First-principles data

According to HSE06 on r2SCAN geometries, an In atom (bonded to 5 O; to 6 O without the defect; 2.22 Å from the defect) at an O vacancy (charge +2; the missing O was bonded to 2 In and 1 Zn; nearest metals In at 2.2 Å, In at 2.4 Å, Zn at 2.6 Å, Zn at 3.7 Å and Zn at 3.7 Å) in underdense amorphous InGaZnO4 of density 5.53 g/cm³ (remark: such values missed their lab check, which had only other elements; a learned potential made the glass) has a quadrupole coupling C_Q of ¹¹⁵In of -286 MHz.